| formula | symmetry | system | method | result |
|---|---|---|---|---|
| ordered Ba$_{0.25}$Ca$_{0.75}$Al$_2$ | P3m1, trigonal | Sc-on-Ca substitution (ScCa) (next to 12 Al, 3 Ba and 1 Ca), 1 in 9 | hybrid DFT (HSE06) | D(E) averaged from about 0.4 eV below to about 0.4 eV above E$_F$ 0.418 states/eV per atom |
| LaPdZn | P31m | Hf substituting for La, 1 in 9 | r2SCAN+SOC | D(E) averaged from about 0.4 eV below to about 0.4 eV above E$_F$ 0.651 states/eV per atom |
| Sr$_2$CuO$_3$ | Immm, orthorhombic | - | BEEF-vdW | D(E) averaged from about 0.4 eV below to about 0.4 eV above E$_F$ 0.128 states/eV per atom |
| Pt$_2$CuIn | I4/mmm, tetragonal | neutral Cu on the Pt site (CuPt), 32-atom cell | DFT (r2SCAN) | mean outward relaxation of the nearest neighbours around the defect -0.024 Å; largest host-atom relaxation distance 0.065 Å |